{"compound": "AgNa2YCl6", "space_group": "R3", "method": "TASK", "CBM effective mass [m_0]": 1.03}
{"compound": "In2AlBP4", "space_group": "I-42m", "method": "HISS+SOC", "calculated bandgap energy [eV]": 2.04}
{"compound": "antiperovskite Sr3SnO", "space_group": "Pm-3m", "method": "DFT (LDA)", "atomic volume [A^3/atom]": 25.5}
{"compound": "La6MnZnN2", "space_group": "I4/mmm", "system": "+1.2% biaxial strain in the (110) plane", "method": "hybrid DFT (HSE06)", "total magnetic moment per atom [μB/atom]": 0.21}
{"compound": "Pb2SnSSe2", "space_group": "P-3m1", "system": "+1% (10-10) biaxial strain", "method": "BEEF-vdW", "strain energy per atom [meV per atom]": 1.395, "avg. in-plane stress (+ = tension) [GPa]": 0.776}
{"compound": "Zn5S3SeTe", "space_group": "R3m", "method": "r2SCAN+D3(BJ)-ATM", "CBM effective mass [m_0]": 0.17}
{"compound": "CuInTe2", "space_group": "I-42d", "system": "under +1.8% shear between [110] and [001]", "method": "DFT (r2SCAN)", "strain energy per atom [meV per atom]": 0.916, "shear stress [GPa]": 0.539}
{"compound": "In6P5As", "space_group": "C222", "method": "DFT (r2SCAN)", "remark": "without LO-TO splitting", "highest optical phonon frequency at Γ [cm^-1]": 332}
{"compound": "VW3", "space_group": "P4/mmm", "method": "hybrid DFT (HSE06)", "atomic volume [A^3/atom]": 15.1}
{"compound": "YPtAl", "space_group": "P-62m", "method": "HSEsol", "lowest zone-center optical phonon frequency (negative if imaginary) [cm^-1]": 79.96}
{"compound": "TiMo3CN3", "space_group": "P3m1", "method": "DFT-PBEsol", "atomic volume [A^3/atom]": 9.8}
{"compound": "ZnCdHg2SeS2Te", "space_group": "Pm", "method": "DFT-PBEsol", "ΔEf [eV per atom]": -0.36}